Compound, Space group, Case, Functional, Remark, Result
TaW2Mo4, "Cm, monoclinic", "(010)-oriented surface, slab thickness = 4.7 Å", r2SCAN, -, density of states within about 0.2 eV of the Fermi level 1.042 states/eV per atom
In3P2As, "Pm, monoclinic", "Sb atom occupying a P lattice site (Sb_P) (site 3 of 4), 12.5% Sb-doped", r2SCAN, -, lattice constant a 7.382 Å; lattice constant b 4.263 Å; lattice constant c 10.44 Å; mean distance from the doped site to its 4 nearest neighbours 2.748 Å; change in volume per atom 2.800 %
Li3NbO4, I-43m, "Fe substituting for Nb, 1 in 4", HSE12, -, theoretical widest gap near the Fermi level 3.520 eV; theoretical gap between filled and empty levels 3.520 eV; net spin moment of the cell 3 μB; largest spin moment on one atom 2.775 μB
PbO2, -, "(110) film, about 9 Å thick, with Se for the outermost O", r2SCAN, -, ionization energy 6.6 eV
NbTe3, "Cmcm, orthorhombic", "2D slab, 1-layer slab", HSE06+D3(BJ), doubtful, work function 5.0 eV
Nb2Ru, "Fmmm, orthorhombic", -, PBEsol, -, bulk modulus 233 GPa
Ca2CoCuN2, Pmmm, "neutral Cu-on-Ca antisite, 24-atom cell, from the pure elements", MACE-MPA-0 (machine-learned potential), -, defect formation energy 3.2 eV
HfTi4C5, I4/m, "neutral Hf vacancy, 40-atom cell, from the pure elements", r2SCAN, -, defect formation energy 9.3 eV
Ba2SbSnP, P21/m, "(100) surface, 14.7 Å film", HSE06, -, surface energy 0.3 J/m2
TiMoAlC, P63mc, -, v2-sregTM, -, density of states within about 0.2 eV of the Fermi level 0.445 states/eV per atom
Pd2AgCu5, "I4/mmm, tetragonal", "Ga atom occupying a Cu lattice site (Ga_Cu) (next to 2 Ag, 6 Cu and 4 Pd), on 1 of 20 sublattice sites", HSE06, doubtful: it includes the strain energy of another functional's geometry, substitution energy -1.3 eV
AgAlS2, Pna21, "(100) surface, 9.9 Å film", optB88-vdW, -, ionization energy 6.1 eV
BaBiSbO4, C2/m, -, r2SCAN+D3(BJ), -, energy of formation -2.0 eV/atom
BaYMnS4, P21/m, "Cs substituting for Ba, 1 in 4", r2SCAN, -, density of states within about 0.4 eV of the Fermi level 0.255 states/eV per atom; spin polarisation near the Fermi level 99.79 %; net spin moment of the cell 15 μB; largest spin moment on one atom 3.524 μB
Nb2MoVS8, P-6m2, "Sb substituting for S (site 1 of 4), 3.12% Sb", r2SCAN, -, density of states within about 0.4 eV of the Fermi level 0.331 states/eV per atom; spin polarisation near the Fermi level -20.07 %; net spin moment of the cell 7.018 μB; largest spin moment on one atom 1.000 μB
YTaGe, P4/nmm, "(100) surface, 10.0 Å film", LDA, -, density of states within about 0.2 eV of the Fermi level 0.978 states/eV per atom
HfVO4, "C2/m, monoclinic", "(100)-oriented surface, slab thickness = 18.1 Å", vdW-DF-cx, -, largest spin moment on one atom 0.942 μB
W3Al8, "C2/m, monoclinic", "(100)-oriented surface, slab thickness = 4.5 Å", LDA, -, density of states within about 0.2 eV of the Fermi level 0.597 states/eV per atom
GeSi4C4Sn, "Cm, monoclinic", "neutral C-on-Si antisite defect (C_Si) (4-fold site), cell size N_atoms = 30", r2SCAN, -, mean outward shift of the defect site's first shell of neighbours -0.216 Å; largest shift of a host atom 0.300 Å
Hf2Mn3Ga, "P63/mmc, hexagonal", -, HSE06, -, density of states within about 0.4 eV of the Fermi level 0.534 states/eV per atom
Sr3Sc2O6, "I4/mmm, tetragonal", "Ba atom occupying a Sr lattice site (Ba_Sr) (8-fold site), on 1 of 9 sublattice sites", r2SCAN, -, lattice constant a 4.083 Å; lattice constant c 20.31 Å; mean distance from the doped site to its 8 nearest neighbours 2.716 Å; change in volume per atom 1.745 %
YAu3Ga2, "P-1, triclinic", "neutral Ga vacancy (V_Ga) (next to 5 Au), 24-atom cell, μi = μi(pure element)", HSE06, doubtful: it includes the strain energy of another functional's geometry, defect formation energy 1.2 eV
Y2CS, P63/mmc, "N substituting for C, 1 in 8", HSE06, doubtful: it includes the strain energy of another functional's geometry, substitution energy -2.6 eV
ScCr2Te4, "C2/m, monoclinic", "(110)-oriented surface, slab thickness = 11.3 Å", TM, doubtful: it includes the strain energy of another functional's geometry, surface energy 0.7 J/m2
ZrCoPt2, -, "(100)-oriented film, thickness ≈ 8 Å, indexed as {110} in the underlying tetragonal cell, Ni substituted for the outermost Co", r2SCAN, doubtful, work function 4.4 eV
Fe3PtPdNi3, "P4mm, tetragonal", "Ag atom occupying a Pd lattice site (Ag_Pd), on 1 of 4 sublattice sites", SOGGA11, -, density of states within about 0.4 eV of the Fermi level 1.118 states/eV per atom; spin polarisation near the Fermi level -43.62 %; net spin moment of the cell 42.98 μB; largest spin moment on one atom 2.849 μB
Al2SnSe, I-42d, -, HSE06, -, density 3.892 g/cm³; mean distance to the nearest neighbour 2.577 Å; lattice constant a 5.963 Å; lattice constant c 12.08 Å; mean distance from Sn to its 4 nearest neighbours 2.626 Å
ScAlN2, "P3m1, trigonal", "Ge atom occupying an Al lattice site (Ge_Al) (site 1 of 2), on 1 of 8 sublattice sites", mTASK, "doubtful: the moment doesn't fit the electron count, so bands are partly filled on this k-mesh", theoretical widest gap near the Fermi level 3.769 eV; theoretical gap between filled and empty levels 0.000 eV
RhAg2Zn5, I4/mmm, "(100) surface, 3.9 Å film", LDA, -, theoretical band gap 0.0 eV
VAgAl2, P4/mmm, "(110) surface, 5.8 Å film", PBEsol, -, net moment 0.1 μB/atom
In2GaP2As, Cm, "Si substituting for P (site 2 of 4), 1 in 12", r2SCAN+SOC, doubtful: it includes the strain energy of another functional's geometry, substitution energy 1.9 eV
Mo3S2Se4, -, "neutral S vacancy (V_S) (site 1 of 2) in a sheet, cell size N_atoms = 27", HSE06, -, height between the outermost atoms 3.393 Å; mean outward shift of the defect site's first shell of neighbours -0.015 Å; largest shift of a host atom 0.069 Å